{"compound": "amorphous phase of GeS2", "system": "reaction S-S + CH3OH → S-OCH3 + H-S of one molecule with one S-S bond, one selected 2.06 Å bond with a low TS, the attacked S bonded to 1 S and 1 Ge, the leaving S bonded to 1 S and 1 Ge at 93° to the bond", "method": "PBE0-D3(BJ) on r2SCAN+rVV10 geometries", "remark": "not checked against measurements; a learned potential made the glass", "energy of the molecule beside the bond before it reacts (relative to the free gas and the empty glass) [eV]": -0.19}
{"compound": "the gas-phase silylation Cu(P(CH3)3)(acac) + Si2H6 → Cu(P(CH3)3)(SiH3) + SiH3OC(CH3)(CHC(CH3)(O))", "system": "acac: acetylacetonate", "method": "ωB97X-D3(BJ)", "activation entropy at 298 K and 1 bar (from separated reactants, singlet path) [J/(mol K)]": -191.0, "zero-point contribution to the activation enthalpy (from separated reactants, singlet path) [kJ/mol]": 6.6}
{"compound": "gaseous ZnMe(CH2SiMe3)", "system": "name: methyl(trimethylsilylmethyl)zinc", "method": "binary-encounter-Bethe (BEB) theory on Hartree-Fock orbitals with an ωB97M-V threshold", "remark": "this method missed its lab check", "peak total electron-impact ionization cross section [Å²]": 20.5}
{"compound": "AlN (10-10) surface, otherwise clean", "system": "reaction Ga(CH3)3(g) + NH2* → NH(Ga(CH3)2)* + CH4(g) (exchange with a surface group; the two bonds swap partners) at a surface Al atom, neighbouring N site occupied by H, cell area 1.23 nm²", "method": "transition-state theory on r2SCAN+rVV10", "remark": "not checked against measurements; other bonds change too; the reference surface relaxed to a lower form; the surface rearranged as it relaxed", "log10 of the rate of crossing the barrier in s⁻¹ (from the gas at 1 Torr, per free site, 1100 °C)": 4.1, "log10 of the rate of crossing the barrier in s⁻¹ (from the gas at 1 Torr, per free site, 1350 °C)": 3.5, "log10 of the rate of crossing the barrier in s⁻¹ (from the gas at 1 Torr, per free site, 1600 °C)": 3.0}